Relaxed structures from a DFT study of a Si dangling bond (backed by two C and one O) near the interface of SiO2 on 3C-SiC(001)

They can include metastable forms and reference structures, such as a clean host or a free molecule. Learned potentials proposed many of the starting structures, and made any amorphous part.

A periodic cell (C156H7O146Si230, charge -1), relaxed in HSE06:
539
Lattice="11.1075 11.1075 0 -11.1075 11.1075 0 -0.1106 0.0159 25.7535" pbc="T T T"
O -0.94 1.254 0.014
O -1.641 7.991 0.037
O -6.168 9.193 0.046
O 4.942 9.191 0.046
O 0.636 10.056 0.026
O -7.666 11.371 0.025
O 3.444 11.368 0.026
O -0.939 12.361 0.013
O -1.641 19.101 0.04
O 0.634 21.166 0.026
Si 0.575 4.378 0.514
Si 3.509 5.71 0.511
Si 0.574 15.486 0.512
Si 3.508 16.819 0.511
Si -3.215 4.884 0.572
Si -5.333 7.926 0.623
Si 5.776 7.923 0.622
Si -2.502 9.246 0.617
Si 8.603 9.245 0.621
Si -3.213 15.992 0.573
Si -8.393 12.662 0.692
Si 2.714 12.659 0.691
Si -1.722 2.44 0.843
Si 1.482 8.865 0.782
Si -0.12 11.212 0.845
Si 10.986 11.214 0.846
Si -4.44 12.107 0.78
Si 6.669 12.11 0.779
Si -1.722 13.546 0.842
Si 1.48 19.973 0.779
Si -0.876 6.85 0.855
Si -6.916 10.289 0.926
Si 4.195 10.287 0.926
Si -5.95 14.462 0.85
Si 5.156 14.463 0.851
Si -0.876 17.959 0.857
C 2.071 5.062 1.576
C -6.498 6.836 1.627
C 4.61 6.835 1.627
C 2.07 16.17 1.576
C -3.908 8.564 1.688
C 7.199 8.561 1.69
C -4.633 15.403 1.749
C 6.474 15.404 1.75
C -0.459 3.427 1.783
C -2.189 5.933 1.78
C 0.4 7.756 1.831
C -1.404 10.259 1.796
C 9.703 10.26 1.798
C -9.84 12.045 1.784
C 1.268 12.042 1.784
C -7.285 13.628 1.842
C 3.821 13.628 1.841
C -0.46 14.533 1.781
C -2.188 17.04 1.782
C 0.4 18.865 1.831
C -8.239 9.441 1.884
C 2.87 9.441 1.886
C -5.604 11.151 1.899
C 5.506 11.15 1.898
C -3.064 12.788 1.868
C 8.044 12.791 1.87
Si 2.919 3.838 2.812
Si -5.577 5.583 2.78
Si 5.531 5.582 2.78
Si 1.27 6.398 2.793
Si -3.075 7.248 2.813
Si -7.351 8.091 2.831
Si 3.757 8.089 2.831
Si 2.918 14.945 2.81
Si 1.269 17.507 2.793
Si -3.075 18.354 2.816
Si 0.416 2.191 2.88
Si -1.32 4.691 2.888
Si -0.511 8.996 2.906
Si -4.728 9.832 2.875
Si 6.38 9.831 2.876
Si -9.041 10.74 2.938
Si 2.067 10.739 2.938
Si -2.23 11.512 2.918
Si 8.878 11.514 2.92
Si 0.415 13.297 2.877
Si -3.858 14.121 2.913
Si 7.25 14.122 2.914
Si -1.32 15.797 2.887
Si -0.511 20.105 2.908
Si -6.452 12.403 2.971
Si 4.656 12.403 2.97
C -0.895 1.297 3.944
C 4.226 4.718 3.88
C -0.022 5.565 3.921
C -4.34 6.429 3.922
C 2.517 7.232 3.928
C -1.793 8.106 3.936
C -6.041 8.956 3.919
C 5.066 8.954 3.919
C -0.896 12.403 3.942
C 4.226 15.827 3.878
C -0.023 16.672 3.921
C -4.341 17.534 3.923
C 2.516 18.341 3.928
C -1.794 19.213 3.937
C 1.674 3.026 3.969
C -2.588 3.859 3.989
C 0.775 9.861 3.977
C -3.481 10.662 4.001
C 7.627 10.662 4.001
C -7.749 11.557 4.017
C 3.359 11.556 4.016
C -5.161 13.278 3.995
C 5.947 13.279 3.994
C 1.672 14.132 3.967
C -2.589 14.964 3.989
C 0.775 20.97 3.977
Si 0.814 4.296 5.044
Si -3.469 5.152 5.031
Si 3.377 5.977 5.016
Si -0.902 6.839 5.016
Si -5.187 7.695 5.027
Si 5.921 7.693 5.028
Si 1.653 8.542 5.018
Si -6.889 10.244 5.043
Si 4.22 10.243 5.043
Si -6.038 14.561 5.032
Si 5.07 14.562 5.03
Si 0.813 15.402 5.041
Si -3.471 16.257 5.032
Si 3.376 17.085 5.014
Si -0.904 17.946 5.016
Si 1.652 19.651 5.018
Si -1.742 2.571 5.055
Si -2.623 9.384 5.056
Si 8.484 9.384 5.058
Si -0.062 11.134 5.057
Si 11.046 11.135 5.06
Si -4.323 11.968 5.064
Si 6.786 11.969 5.064
Si -8.597 12.849 5.072
Si 2.51 12.848 5.069
Si -1.744 13.676 5.053
C -0.464 3.436 6.136
C 2.096 5.141 6.122
C -2.181 5.997 6.118
C -6.466 6.843 6.109
C 4.64 6.841 6.111
C 0.374 7.696 6.104
C -3.906 8.539 6.133
C 7.201 8.537 6.133
C -8.178 9.399 6.116
C 2.93 9.397 6.115
C -1.336 10.254 6.123
C 9.772 10.256 6.123
C -5.611 11.108 6.134
C 5.498 11.107 6.132
C -9.883 11.987 6.141
C 1.223 11.985 6.138
C -3.031 12.819 6.126
C 8.079 12.822 6.127
C -7.31 13.7 6.136
C 3.797 13.7 6.131
C -0.467 14.54 6.133
C -4.755 15.406 6.113
C 6.354 15.409 6.111
C 2.095 16.248 6.117
C -2.184 17.101 6.118
C 0.372 18.804 6.102
Si 0.377 2.153 7.236
Si 2.938 3.864 7.222
Si -1.329 4.716 7.217
Si 5.496 5.571 7.204
Si 1.232 6.423 7.203
Si -3.035 7.27 7.22
Si -7.326 8.122 7.203
Si 3.784 8.122 7.206
Si -0.47 8.979 7.203
Si -4.75 9.828 7.22
Si 6.36 9.827 7.222
Si -9.034 10.692 7.216
Si 2.075 10.691 7.211
Si -2.182 11.535 7.209
Si 8.926 11.536 7.212
Si -6.463 12.401 7.218
Si 4.646 12.401 7.212
Si 0.377 13.259 7.23
Si -3.895 14.111 7.193
Si 7.215 14.114 7.192
Si 2.938 14.971 7.215
Si -1.333 15.819 7.215
Si 5.497 16.679 7.199
Si 1.229 17.529 7.198
Si -3.036 18.377 7.222
Si -0.473 20.087 7.204
C -0.907 1.278 8.299
C 1.66 3.015 8.317
C -2.614 3.849 8.285
C 4.217 4.723 8.291
C -0.042 5.576 8.302
C -4.33 6.41 8.287
C 2.495 7.286 8.291
C -1.736 8.131 8.299
C -6.045 8.978 8.293
C 5.062 8.976 8.292
C 0.796 9.834 8.299
C -3.45 10.68 8.292
C 7.66 10.679 8.29
C -7.757 11.552 8.306
C 3.349 11.55 8.296
C -0.909 12.382 8.297
C -5.165 13.257 8.281
C 5.943 13.258 8.271
C 1.659 14.121 8.31
C -2.619 14.948 8.285
C 4.217 15.83 8.283
C -0.045 16.679 8.294
C -4.332 17.515 8.287
C 2.493 18.393 8.282
C -1.738 19.238 8.295
C 0.792 20.944 8.297
Si -1.763 2.556 9.377
Si 0.803 4.297 9.405
Si -3.477 5.125 9.368
Si 3.347 6.006 9.371
Si -0.881 6.861 9.401
Si -5.185 7.692 9.367
Si 5.93 7.694 9.373
Si 1.644 8.562 9.399
Si -2.579 9.412 9.392
Si 8.528 9.411 9.398
Si -6.906 10.261 9.382
Si 4.207 10.264 9.376
Si -0.063 11.105 9.401
Si 11.038 11.103 9.409
Si -4.297 11.972 9.359
Si 6.811 11.972 9.354
Si -8.607 12.84 9.411
Si 2.507 12.84 9.397
Si -1.764 13.66 9.376
Si -6.024 14.545 9.364
Si 5.085 14.543 9.351
Si 0.8 15.403 9.395
Si -3.479 16.229 9.367
Si 3.34 17.111 9.358
Si -0.888 17.963 9.396
Si 1.635 19.665 9.391
C -2.182 5.981 10.42
C -6.497 6.845 10.434
C 4.617 6.847 10.443
C -3.865 8.533 10.419
C 7.243 8.532 10.417
C -5.587 11.129 10.405
C 5.517 11.129 10.388
C 3.818 13.72 10.445
C -2.19 17.08 10.407
C -0.489 3.408 10.456
C 2.075 5.19 10.485
C 0.388 7.736 10.536
C -8.208 9.409 10.477
C 2.908 9.412 10.486
C -1.314 10.257 10.543
C 9.791 10.255 10.545
C -9.917 11.975 10.482
C 1.196 11.975 10.473
C -3.018 12.792 10.48
C 8.089 12.801 10.465
C -7.293 13.722 10.458
C -0.491 14.512 10.45
C -4.755 15.366 10.47
C 6.352 15.366 10.459
C 2.072 16.294 10.472
C 0.385 18.835 10.517
Si -4.727 9.829 11.442
Si 6.394 9.838 11.447
Si 2.95 3.921 11.543
Si -1.36 4.689 11.495
Si 5.482 5.579 11.518
Si -3.018 7.244 11.508
Si -7.351 8.111 11.541
Si -6.424 12.412 11.491
Si 4.698 12.412 11.478
Si 7.23 14.057 11.543
Si 2.952 15.026 11.521
Si -1.368 15.8 11.488
Si 5.47 16.674 11.498
Si -3.006 18.359 11.518
Si 0.344 2.142 11.592
Si 1.227 6.455 11.638
Si 3.784 8.121 11.556
Si -9.067 10.71 11.569
Si 2.059 10.722 11.561
Si -2.169 11.54 11.645
Si 8.92 11.541 11.647
Si 0.357 13.257 11.572
Si -3.882 14.058 11.552
Si 1.212 17.558 11.623
Si -0.462 8.991 11.688
Si -0.471 20.076 11.69
C -4.343 6.412 12.514
C -6.012 8.997 12.472
C 5.117 9.007 12.488
C -7.719 11.587 12.509
C 3.4 11.595 12.505
C 1.698 14.129 12.541
C -4.33 17.531 12.531
C 1.689 3.023 12.554
C -2.639 3.848 12.597
C -0.114 5.544 12.58
C -3.488 10.615 12.609
C 7.601 10.634 12.576
C -2.64 14.95 12.601
C -0.117 16.641 12.567
C 4.21 4.773 12.679
C -1.759 8.041 12.717
C -5.136 13.195 12.67
C 5.977 13.204 12.661
C 4.204 15.873 12.664
C -1.755 19.12 12.686
C -0.947 1.335 12.816
C 2.516 7.297 12.818
C 0.805 9.924 12.813
C -0.927 12.44 12.821
C 2.497 18.39 12.807
C 0.802 21.006 12.797
Si -5.128 7.754 13.514
Si -6.871 10.282 13.485
Si 4.257 10.291 13.489
Si 0.778 4.261 13.583
Si -3.624 5.073 13.59
Si 6.069 7.811 13.555
Si -8.482 12.9 13.59
Si 2.674 12.93 13.574
Si -6.039 14.53 13.645
Si 5.085 14.536 13.629
Si 0.779 15.372 13.563
Si -3.623 16.187 13.597
Si -2.752 9.274 13.725
Si -4.488 11.727 13.707
Si 6.639 11.721 13.696
Si -1.164 17.676 13.735
Si -1.686 2.795 13.819
Si -1.157 6.556 13.755
Si 1.874 8.774 13.85
Si 8.553 9.405 13.789
Si -1.68 13.914 13.822
Si 1.856 19.873 13.845
Si 3.662 6.171 13.883
Si 0.204 11.384 13.947
Si 3.611 17.244 13.871
Si 0.086 0.186 13.956
O -0.371 3.518 14.432
O -2.484 5.853 14.432
O -6.235 7.031 14.4
O 4.924 7.066 14.407
O -4.018 8.497 14.437
O 7.185 8.565 14.45
O -7.928 9.528 14.406
O 3.18 9.557 14.411
O -5.785 11.024 14.394
O 5.323 11.056 14.397
O -9.622 12.122 14.414
O -7.272 13.713 14.4
O 3.857 13.737 14.402
O -0.352 14.615 14.427
O -4.832 15.376 14.406
O 6.274 15.391 14.402
O -2.469 16.941 14.437
H 1.701 4.897 14.484
O 1.555 12.176 14.456
H 1.709 16.002 14.46
H -1.904 9.781 14.793
O -0.266 6.595 15.093
O -3.599 11.733 15.052
O 7.51 11.735 15.056
O -0.257 17.704 15.068
O -2.56 2.806 15.21
O -2.541 13.903 15.22
O 1.179 8.587 15.295
O 1.188 19.693 15.304
O 3.245 5.733 15.395
O -0.43 11.171 15.446
O 3.221 16.81 15.393
O 10.66 11.181 15.507
Si 0.454 7.494 16.197
Si -3.211 12.79 16.186
Si 7.889 12.797 16.184
Si 0.44 18.601 16.188
Si -0.562 0.785 16.943
O 2.107 4.078 16.933
Si 2.68 5.582 16.888
H -5.177 9.6 16.948
H 6.047 9.598 16.903
Si -0.548 11.865 16.913
Si 2.659 16.681 16.889
O 0.204 2.209 16.998
O -4.522 13.179 17.036
O 6.567 13.19 17.023
O 0.21 13.288 16.963
O 2.094 15.174 16.95
O 1.472 6.637 17.101
O -0.623 8.175 17.148
O 1.451 17.732 17.095
O -2.118 12.162 17.174
O 8.977 12.215 17.205
O -0.629 19.27 17.155
Si 1.17 14.218 17.848
Si 1.195 3.127 17.851
O -5.134 9.585 17.905
O 5.978 9.559 17.859
O -5.371 15.379 18.001
O 5.728 15.392 17.989
O 3.726 5.864 18.089
O -0.047 10.922 18.123
O 3.71 16.975 18.084
O -5.018 6.935 18.186
O 6.114 6.916 18.195
O -0.057 22.061 18.157
O -2.843 8.324 18.396
Si -5.006 13.866 18.417
Si 6.083 13.875 18.401
O -2.837 19.441 18.421
Si 5.233 5.657 18.648
Si -1.323 7.877 18.564
O -8.921 13.195 18.591
O 2.149 13.177 18.602
Si 5.219 16.773 18.639
Si -1.32 18.988 18.575
Si -4.422 8.357 18.669
Si 6.688 8.354 18.659
O 0.382 4.116 18.848
O 0.318 15.187 18.827
O -1.266 6.286 18.879
O -1.273 17.398 18.905
O -6.295 13.135 19.121
O 4.787 13.151 19.101
O -3.714 13.891 19.389
O 7.362 13.896 19.39
Si -0.501 10.471 19.61
Si -0.51 21.583 19.63
Si -0.544 5.103 19.716
O -0.572 8.839 19.652
Si -7.801 13.286 19.735
Si 3.287 13.292 19.729
Si -0.552 16.204 19.723
O -0.563 19.949 19.66
O -1.999 10.995 19.896
O 9.095 10.985 19.915
O 6.438 8.596 20.244
O 5.421 16.643 20.241
O 5.423 5.523 20.251
O -4.64 8.586 20.259
O 3.162 3.646 20.371
O -1.635 4.129 20.408
O 3.129 14.764 20.354
O -1.643 15.257 20.455
Si -2.932 3.213 20.718
O -10.669 11.174 20.739
O 0.453 11.175 20.711
Si -2.928 14.313 20.736
O 0.35 5.944 20.773
O 0.394 17.024 20.75
O 2.034 8.228 20.899
O -4.435 11.132 20.907
O 6.657 11.138 20.915
O -8.253 12.274 20.919
O 2.857 12.284 20.926
O 2.054 19.327 20.891
O -6.789 9.726 21.132
O 4.304 9.734 21.135
Si -2.85 11.387 21.2
Si 8.242 11.395 21.209
Si -5.186 9.727 21.267
Si 5.908 9.729 21.264
O 2.868 5.899 21.468
Si 1.521 6.781 21.469
O -2.547 12.946 21.52
O 8.543 12.957 21.515
O 2.897 17.007 21.489
Si 1.543 17.88 21.462
O -3.897 4.089 21.645
O -3.929 15.149 21.66
Si -5.189 16.131 21.705
Si 5.92 16.136 21.692
Si 3.204 4.372 21.801
Si -9.515 11.663 21.758
Si 1.59 11.669 21.751
Si 3.211 15.47 21.794
Si -8.088 9.125 21.868
Si 3.006 9.13 21.871
O -2.393 10.396 22.424
O 8.698 10.418 22.443
O -6.417 15.344 22.399
O 4.707 15.305 22.362
O -8.944 10.346 22.482
O 2.151 10.352 22.484
O -4.814 6.265 22.625
O -4.777 17.37 22.615
O -4.766 9.46 22.816
O 6.333 9.45 22.811
O 1.018 1.561 22.916
O 2.136 3.831 22.855
O 1.005 12.674 22.905
O 2.152 14.931 22.858
O 1.126 7.01 23.034
O 1.131 18.114 23.022
O -7.648 8.182 23.106
O 3.454 8.182 23.103
O -2.895 7.797 23.351
Si -3.237 9.387 23.379
Si 7.859 9.394 23.384
O -2.887 18.916 23.357
Si 1.464 2.805 23.878
Si -3.995 6.734 23.912
Si 1.461 13.911 23.874
Si -3.982 17.846 23.914
Si 2.379 7.368 23.995
Si 2.379 18.475 23.991
O 2.987 6.097 24.736
O 2.986 17.207 24.737
O 0.4 3.586 24.825
O -3.407 5.574 24.847
O 0.401 14.699 24.82
O -5.03 7.369 24.95
O 6.077 7.362 24.947
O -3.032 9.868 24.91
O 8.059 9.866 24.919
O -3.393 16.687 24.85
O -8.645 13.486 25.059
O 2.454 13.475 25.056
O 1.97 8.232 25.241
O 1.957 19.339 25.234
H -4.054 11.34 25.44
H 7.058 11.352 25.436
O -2.597 3.56 25.728
O 4.335 4.503 25.746
O -0.226 5.767 25.717
O -5.341 13.325 25.741
O 5.766 13.328 25.741
O -2.598 14.666 25.727
O 4.333 15.611 25.746
O -0.227 16.876 25.718
